First-principles data

| compound | space group | system | theory | remark | result |
|---|---|---|---|---|---|
| (1 0 0)-oriented LaTiAlGe₂ surface | I4̄m2, No. 119 | 8.1 Å thick film | DFT-r2SCAN | - | specific surface energy 1.39 J m⁻² |
| Ti₂CrN₃ | C2/m, No. 12 | substitutional Bi impurity at the Ti site (Bi_{Ti}) (site 2 of 3), 8.33% Bi doping | r2SCAN+rVV10 | doubtful | electronic DOS in a window of about ±0.4 eV centered on the Fermi energy 0.360 states/eV per atom; spin polarisation of the electronic states near the Fermi level -20.54 %; total magnetic moment per cell 9.436 μ_B; largest local spin magnetic moment μ_spin 2.291 μ_B |
| (0 0 1)-oriented Ag₆Al surface | C2/m, No. 12 | 12.6 Å thick film | vdW-DF2 | - | calculated bandgap 0.00 eV |
| PdAg₅ | Cmmm, No. 65 | substitutional Co impurity at the Pd site (Co_{Pd}), 1 of 6 replaced | r2SCAN+rVV10 | - | electronic DOS in a window of about ±0.4 eV centered on the Fermi energy 0.273 states/eV per atom; spin polarisation of the electronic states near the Fermi level -2.86 %; total magnetic moment per cell 2.007 μ_B; largest local spin magnetic moment μ_spin 2.042 μ_B |
| Al3B2As5 | Cm | P substituting for As (next to 2 Al and 2 B), 1 in 25 | DFT-r2SCAN | - | substitution energy -0.21 eV |
| MgYAu₂ | Fm3̄m, No. 225 | substitutional Cd impurity at the Mg site (Cd_{Mg}), 1 of 8 replaced | DFT-HSE06 | - | electronic DOS in a window of about ±0.4 eV centered on the Fermi energy 0.455 states/eV per atom |
| RhAl₅ | I4/mcm, No. 140 | neutral Al monovacancy (V_{Al}) (9-fold site), 48-atom supercell | DFT-r2SCAN | - | electronic DOS in a window of about ±0.4 eV centered on the Fermi energy 0.299 states/eV per atom |
| (0 1 0)-oriented Ba₃NF₃ surface | P2₁/m, No. 11 | 6.0 Å thick film | HISS | - | CBM depth below vacuum 1.62 eV |
| VPd3 | Pm-3m | Bi substituting for V, 1 in 8 | DFT-r2SCAN | not the ground state; doubtful | substitution energy -0.17 eV |
| (0 1 0)-oriented BaPbHgO₂Br₂ surface | Cm, No. 8 | 6.2 Å thick film | DFT-PBEsol | - | calculated bandgap 2.70 eV |
| Ni2CuIn | I-4m2 | neutral In vacancy, 32-atom cell | DFT-PBEsol | doubtful: the average over energy may be far from the value at the Fermi level itself, and can even change the other way | electronic DOS in a window of about ±0.4 eV centered on the Fermi energy 0.948 states/eV per atom |
| Ba4SrTa4O15 | P-3m1 | - | DFT-r2SCAN | - | harmonic average of the effective mass of holes over crystal directions 1.511 m₀ |
| CaRuO3 | Cmcm | Pt substituting for Ru, 1 in 6 | rVV10 | - | electronic DOS in a window of about ±0.4 eV centered on the Fermi energy 0.636 states/eV per atom |
| Au3InSnBi | R3 | neutral H interstitial, 24-atom cell | DFT-PBEsol | - | largest displacement of a host atom 0.167 Å |
| CaV2Ga4 | I4/mmm | neutral Ca-on-Ga antisite, 28-atom cell, from the pure elements | SevenNet-l3i5 (machine-learned potential) | - | ΔEf 2.64 eV |
| InGa₆P₅As₂ | R3m, No. 160 | - | DFT-HSE06 | - | calculated largest eigenvalue gap in the neighborhood of the Fermi level 1.258 eV; calculated occupied-unoccupied gap 1.258 eV |